Calculated properties

Within CCSD(T)//ωB97X-D3(BJ), gaseous TaOF (name: fluorooxotantalum) (remark: not checked against measurements) is found to have an ionisation energy (vertical) of 8.24 eV, an adiabatic ionization potential of 8.17 eV, a vertical first electron affinity of 1.46 eV and an electron affinity E(optimized neutral) − E(optimized anion) of 1.69 eV.

gaseous BF2(OH) (name: difluoro(hydroxy)borane) was studied in CCSD(T)//ωB97X-D3(BJ) (remark: not checked against measurements), where its ionisation energy (vertical) equals 14.03 eV and its adiabatic ionization potential equals 12.98 eV.

Within B2GP-PLYP-D3(BJ)//ωB97X-D3(BJ), gaseous IrO2H2 (name: dihydridodioxoiridium) (remark: not checked against measurements) is found to have an ionisation energy (vertical) of 8.96 eV, an adiabatic ionization potential of 8.83 eV and a vertical first electron affinity of 1.30 eV.

Within CCSD(T)//ωB97X-D3(BJ), gaseous SiH2(NHtBu) (name: (tert-butylamido)dihydridosilicon) (remark: not checked against measurements) is found to have an ionisation energy (vertical) of 7.01 eV, an adiabatic ionization potential of 6.18 eV, a vertical first electron affinity of 0.35 eV, an electron affinity E(optimized neutral) − E(optimized anion) of 1.13 eV and a VDE (anion) of 1.84 eV.

Within B2GP-PLYP-D3(BJ)//ωB97X-D3(BJ), gaseous Zr(NMe2)2 (name: bis(dimethylamido)zirconium) (remark: not checked against measurements; a ground state's spin is unsure; not a one-electron transition, so may not be a spectrum's first strong band) is found to have an ionisation energy (vertical) of 5.60 eV.

gaseous Ge(OMe)2 (name: dimethoxogermanium) was studied in PBE0-D3(BJ)//ωB97X-D3(BJ) (remark: not checked against measurements), where its ionisation energy (vertical) equals 9.53 eV, its adiabatic ionization energy (AIE) including structural rearrangement of the cation equals 8.80 eV, its electron affinity E(optimized neutral) − E(optimized anion) equals 0.31 eV and its VDE (anion) equals 0.83 eV.

gaseous CdH2 (name: cadmium dihydride) was studied in CCSD(T)//ωB97X-D3(BJ) (remark: not checked against measurements), where its ionisation energy (vertical) equals 10.41 eV and its adiabatic ionization potential equals 10.18 eV.

Within PBE0-D3(BJ)//ωB97X-D3(BJ), gaseous SOCl (name: chlorooxosulfur) (remark: not checked against measurements) is found to have an ionisation energy (vertical) of 9.86 eV, an adiabatic ionization potential of 9.65 eV and a vertical first electron affinity of 1.38 eV.

gaseous SnF2(OH) (name: difluoro(hydroxo)tin) was studied in CCSD(T)//ωB97X-D3(BJ) (remark: not checked against measurements), where its ionisation energy (vertical) equals 10.34 eV, its adiabatic ionization potential equals 9.34 eV, its vertical first electron affinity equals 3.10 eV, its electron affinity E(optimized neutral) − E(optimized anion) equals 3.79 eV and its VDE (anion) equals 4.39 eV.

gaseous PdO(OH) (name: hydroxooxopalladium) was studied in ωB97M-V//ωB97X-D3(BJ) (remark: not checked against measurements; spin-contaminated), where its ionisation energy (vertical) equals 10.07 eV and its adiabatic ionization potential equals 9.96 eV.

Within B2GP-PLYP-D3(BJ)//ωB97X-D3(BJ), gaseous SnMe(NMe2)3 (name: tris(dimethylamido)(methyl)tin) (remark: not checked against measurements) is found to have an ionisation energy (vertical) of 7.31 eV, an adiabatic ionization potential of 6.98 eV, an electron affinity E(optimized neutral) − E(optimized anion) of 0.01 eV and a VDE (anion) of 1.42 eV.

Within CCSD(T)//ωB97X-D3(BJ), gaseous SiF3(OH) (name: trifluoro(hydroxy)silane) (remark: not checked against measurements) is found to have an ionisation energy (vertical) of 13.94 eV and an adiabatic ionization potential of 12.85 eV.

gaseous ReO2Cl (name: chlorodioxorhenium) was studied in r2SCAN-D4//ωB97X-D3(BJ) (remark: not checked against measurements), where its ionisation energy (vertical) equals 9.71 eV, its adiabatic ionization potential equals 9.54 eV, its vertical first electron affinity equals 2.12 eV, its electron affinity E(optimized neutral) − E(optimized anion) equals 2.38 eV and its VDE (anion) equals 2.49 eV.

Within PBE0-D3(BJ)//ωB97X-D3(BJ), gaseous W(CO)5 (name: pentacarbonyltungsten) (remark: not checked against measurements) is found to have an ionisation energy (vertical) of 8.42 eV, an adiabatic ionization potential of 8.35 eV, a vertical first electron affinity of 2.01 eV, an electron affinity E(optimized neutral) − E(optimized anion) of 2.26 eV and a VDE (anion) of 2.40 eV.

gaseous Rh(thd)(CO)2 (name: dicarbonyl(2,2,6,6-tetramethyl-3,5-heptanedionato)rhodium) was studied in PBE0-D3(BJ)//ωB97X-D3(BJ) (remark: not checked against measurements), where its ionisation energy (vertical) equals 8.08 eV, its adiabatic ionization potential equals 7.89 eV, its electron affinity E(optimized neutral) − E(optimized anion) equals 0.69 eV and its VDE (anion) equals 1.85 eV.

gaseous PH2(SiMe3) (name: (trimethylsilyl)phosphine) was studied in PBE0-D3(BJ)//ωB97X-D3(BJ) (remark: not checked against measurements), where its ionisation energy (vertical) equals 8.96 eV and its adiabatic ionization potential equals 8.15 eV.